Calculated properties

At the r2SCAN+rVV10 level, tetragonal KAg2SbS4 [I-42m] shows a distance to the next valence band of 1.17 eV.
At the r²SCAN level, Na2W4O13 [C2/m] shows a distance to the next valence band of 0.08 eV.
According to r2SCAN+rVV10, orthorhombic CsPH2 [Imm2] has a distance to the next valence band of 2.54 eV.
According to r²SCAN, cubic TaPtGa [F-43m] has a distance to the next valence band of 0.00 eV.
According to r²SCAN, CsLuMo2O8 [P-3m1] has a distance to the next valence band of 0.00 eV.
According to r2SCAN+rVV10, monoclinic CaSn5Se6 [C2/m] has a distance to the next valence band of 0.36 eV.
According to r2SCAN+rVV10, C9H13FN6O3 [P-1] has a distance to the next valence band of 0.16 eV.
At the r²SCAN level, orthorhombic AlSiP3 [Pnma] shows a distance to the next valence band of 0.00 eV.
At the r²SCAN level, triclinic Rb2MoAs2O9 [P-1] shows a distance to the next valence band of 0.00 eV.
At the r²SCAN level, monoclinic TlAu(IO3)4 [C2] shows a distance to the next valence band of 0.41 eV.
According to r²SCAN, orthorhombic Sr7SiN6 [Pbcn] has a distance to the next valence band of 0.00 eV.
At the r2SCAN+rVV10 level, hexagonal Cs6WP4 [P63mc] shows a distance to the next valence band of 0.27 eV.